Calculated properties

When Y3Fe4GaO12 (I-42d) is calculated with hybrid DFT (HSE06), the calculated energy gap is 3.66 eV.
When NiRu3As6P2 (P2/m) is calculated with hybrid DFT (HSE06), the calculated energy gap is 0.00 eV.
When K3EuSi2O7 (P63/mmc) is calculated with DFT (r2SCAN), the calculated energy gap is 0.66 eV.
When Sr3PuO6 (R-3) is calculated with DFT (r2SCAN), the calculated energy gap is 0.96 eV.
We ran hybrid DFT (HSE06) on CaBeB2O5 (P21/c) and found that its calculated energy gap is 7.61 eV.
We ran hybrid DFT (HSE06) on FeAs2O7 (C2) and found that its calculated energy gap is 0.16 eV.
When K3Sc2SbTe6 (C2/m) is calculated with r2SCAN+rVV10, the calculated energy gap is 1.68 eV.
We ran hybrid DFT (HSE06) on Li2FeF4 (P21/c) and found that its calculated energy gap is 4.32 eV.
We ran hybrid DFT (HSE06) on LiY2AgTe4 (P2/m) and found that its calculated energy gap is 1.55 eV.
We ran hybrid DFT (HSE06) on Li2ZrGeTe4 (P2/m) and found that its calculated energy gap is 0.14 eV.
We ran hybrid DFT (HSE06) on In2Te2Se (I41md) and found that its calculated energy gap is 1.91 eV.
We ran r2SCAN+U on Ba2CuPtO6 (P-3m1) and found that its calculated energy gap is 0.00 eV.
We ran DFT (r2SCAN) on Ba3In2Ga2 (C2/m) and found that its calculated energy gap is 0.00 eV.
We ran hybrid DFT (HSE06) on Na2BiNpO6 (P21/c) and found that its calculated energy gap is 1.84 eV.
When TlLaI (P-3m1) is calculated with hybrid DFT (HSE06), the calculated energy gap is 0.52 eV.
We ran GW (G₀W₀@r2SCAN) on SnO(SO4) (C2/c) and found that its calculated energy gap is 6.04 eV.
We ran r2SCAN+rVV10 on PbMgIn2I6 (R3) and found that its calculated energy gap is 2.38 eV.
When CsLiS (P4/nmm) is calculated with hybrid DFT (HSE06), the calculated energy gap is 3.45 eV.
We ran DFT (r2SCAN) on MgHfCoRh (F-43m) and found that its calculated energy gap is 0.00 eV.
We ran hybrid DFT (HSE06) on MgCdS2 (R3m) and found that its calculated energy gap is 2.95 eV.
We ran DFT (r2SCAN) on V5B2P (I4/mcm) and found that its calculated energy gap is 0.00 eV.
When TaOBr2 (C2/m) is calculated with hybrid DFT (HSE06), the calculated energy gap is 1.78 eV.
We ran hybrid DFT (HSE06) on NaTl2GdF6 (I4/m) and found that its calculated energy gap is 5.34 eV.
We ran hybrid DFT (HSE06) on Sr2CoTiO6 (Fm-3m) and found that its calculated energy gap is 1.92 eV.